MgZr12Al3 [P4/mmm] by optB88-vdW → density of states N(E) averaged over approximately EF ± 0.4 eV 0.912 states/eV per atom
CaF2-type CoSi2, point defect Ti_Co, substitution level 1/8 by mBEEF → density of states N(E) averaged over approximately EF ± 0.4 eV 0.285 states/eV per atom
Mg9In4 [I4/m], point defect Ca_Mg (site 3 of 3), substitution level 1/27 by r2SCAN meta-GGA → density of states N(E) averaged over approximately EF ± 0.4 eV 0.372 states/eV per atom
NbC [Amm2] by LAK → density of states N(E) averaged over approximately EF ± 0.4 eV 0.710 states/eV per atom
Ba2LaCo2TaO8 [P4/mmm], neutral point defect V_Ba, calculated in a cell of 28 atoms by r2SCAN+rVV10 → density of states N(E) averaged over approximately EF ± 0.4 eV 0.264 states/eV per atom, degree of spin polarisation around EF -61.81 %, total magnetic moment per cell 12.24 Bohr magnetons, maximum site-projected spin moment 2.667 Bohr magnetons
Mn4AlGe [Pmc21] by r2SCAN meta-GGA (remark: doubtful: the cells may differ in a second way, such as a distortion that only some of them made, so their differences needn't come from the stated change) → density of states N(E) averaged over approximately EF ± 0.4 eV 0.627 states/eV per atom, degree of spin polarisation around EF -36.30 %, maximum site-projected spin moment 3.479 Bohr magnetons
Zr2FeAl3 [P63/mmc] by DFT-LDA (remark: not the ground state) → density of states N(E) averaged over approximately EF ± 0.4 eV 0.969 states/eV per atom, maximum site-projected spin moment 0.001 Bohr magnetons
Au5GaSn4 [P1], neutral point defect V_Au (site 4 of 5), calculated in a cell of 30 atoms by DFT (PBEsol) → density of states N(E) averaged over approximately EF ± 0.4 eV 0.396 states/eV per atom
YHf5In8 [Cmmm], small pair separation by r2SCAN meta-GGA → density of states N(E) averaged over approximately EF ± 0.4 eV 0.604 states/eV per atom
Np2Se5 [P42/nmc] by DFT (PBEsol) → density of states N(E) averaged over approximately EF ± 0.4 eV 1.786 states/eV per atom, degree of spin polarisation around EF 92.12 %, maximum site-projected spin moment 3.250 Bohr magnetons
TaBSe [R-3m] by OFR2 → density of states N(E) averaged over approximately EF ± 0.4 eV 0.197 states/eV per atom
Ti5TaAl6 [Cmmm], neutral point defect Al_Ti (next to 8 Al, 1 Ta and 3 Ti), calculated in a cell of 36 atoms by HSE06 hybrid DFT → density of states N(E) averaged over approximately EF ± 0.4 eV 0.498 states/eV per atom
Ti6AuAs2 [P31m] by optB88-vdW → density of states N(E) averaged over approximately EF ± 0.4 eV 0.828 states/eV per atom
Co3IrAl2Ga2 [Pmmm] by HSE06 hybrid DFT (remark: doubtful: the cells may be in different spin or electronic states, so their differences needn't come from the stated change) → density of states N(E) averaged over approximately EF ± 0.4 eV 0.276 states/eV per atom
Zr4AlC2Sb [P-6m2], neutral point defect V_C, calculated in a cell of 32 atoms by MVS → density of states N(E) averaged over approximately EF ± 0.4 eV 0.436 states/eV per atom
NbRu6Al5 [C2/m] by MS-PBEl → density of states N(E) averaged over approximately EF ± 0.4 eV 0.636 states/eV per atom
IrCo5 [P-62m], Fe substituting for Co (next to 9 Co and 3 Ir), 1 in 30 by DFT (PBEsol) → density of states N(E) averaged over approximately EF ± 0.4 eV 1.269 states/eV per atom, degree of spin polarisation around EF -7.12 %, total magnetic moment per cell 48.18 Bohr magnetons, maximum site-projected spin moment 2.058 Bohr magnetons
SnSi3C [Cm] by vdW-DF-cx → density of states N(E) averaged over approximately EF ± 0.4 eV 0.164 states/eV per atom
Y3PtPd2In3 [P31m], neutral point defect V_Y, calculated in a cell of 27 atoms by DFT (PBEsol) → density of states N(E) averaged over approximately EF ± 0.4 eV 0.635 states/eV per atom
HfSnS2Te2 [Cm], neutral point defect V_Sn (next to 4 S and 2 Te), calculated in a cell of 36 atoms by HSE12s (remark: doubtful: the average over energy may be far from the value at the Fermi level itself, and can even change the other way) → density of states N(E) averaged over approximately EF ± 0.4 eV 0.070 states/eV per atom
RuCo2Ni3Al6 [P2/m], In substituting for Al (site 2 of 3), 16.7% In by DFT (PBEsol) → density of states N(E) averaged over approximately EF ± 0.4 eV 0.449 states/eV per atom, degree of spin polarisation around EF 4.27 %, total magnetic moment per cell 0.788 Bohr magnetons, maximum site-projected spin moment 0.395 Bohr magnetons
La3Pt2Si4 [C2/m], neutral point defect La_Pt, calculated in a cell of 27 atoms by AM05 → density of states N(E) averaged over approximately EF ± 0.4 eV 0.585 states/eV per atom
YPtNi [P31m], point defect Pd_Ni (next to 6 Pt and 3 Y), substitution level 1/9 by HSE06 hybrid DFT → density of states N(E) averaged over approximately EF ± 0.4 eV 0.392 states/eV per atom
A15 Ta3Sn, point defect Si_Sn, substitution level 1/8 by DFT (PBEsol) → density of states N(E) averaged over approximately EF ± 0.4 eV 0.941 states/eV per atom
ScTaRuIr [F-43m], neutral point defect V_Ta, calculated in a cell of 32 atoms by r2SCAN meta-GGA → density of states N(E) averaged over approximately EF ± 0.4 eV 0.620 states/eV per atom
BaGaP2O8 [P-3], point defect Sb_P, substitution level 1/6 by HSE06 hybrid DFT → density of states N(E) averaged over approximately EF ± 0.4 eV 0.455 states/eV per atom
Ti3Sn [Pm-3m], point defect Cr_Sn, substitution level 1/8 by N12 → density of states N(E) averaged over approximately EF ± 0.4 eV 1.410 states/eV per atom
Ti4Ta4W3 [C2/m] by r2SCAN+SOC → density of states N(E) averaged over approximately EF ± 0.4 eV 1.038 states/eV per atom
Ta8W [I4/mmm] by BLYP → density of states N(E) averaged over approximately EF ± 0.4 eV 1.210 states/eV per atom
WZn6 [Fm-3m], Cr substituting for W, 1 in 4 by DFT (PBEsol) (remark: doubtful) → density of states N(E) averaged over approximately EF ± 0.4 eV 0.357 states/eV per atom, total magnetic moment per cell 1.71 Bohr magnetons
Y4InSe3 [I4/mmm] by DFT (PBEsol) → density of states N(E) averaged over approximately EF ± 0.4 eV 0.326 states/eV per atom
HfTi2Ru2NiGa2Al [Amm2] by r2SCAN meta-GGA → density of states N(E) averaged over approximately EF ± 0.4 eV 0.582 states/eV per atom, ΔH_mix relative to Ti3Ru2NiGa2Al (Amm2) and Hf3Ru2NiGa2Al (Amm2) 12.37 meV atom⁻¹